{"formula": "Rh2AsBi", "sg": "P21/c", "case": "neutral As vacancy, 32-atom cell, from the pure elements", "xc": "HSE06 hybrid DFT", "remark": "doubtful: it includes the strain energy of another functional's geometry", "formation energy [eV]": 2.70}
{"formula": "MnSb4Se7", "sg": "C2/m, monoclinic", "case": "substitutional iodine on the selenium site (I_Se) (next to 1 Mn and 3 Sb), sublattice concentration 1/21", "xc": "DFT-LDA", "remark": "not the ground state; doubtful: the moment doesn't fit the electron count, so bands are partly filled on this k-mesh", "total spin magnetic moment of the cell [μ_B]": 14.5, "largest local magnetic moment (spin contribution) [μ_B]": 4.059}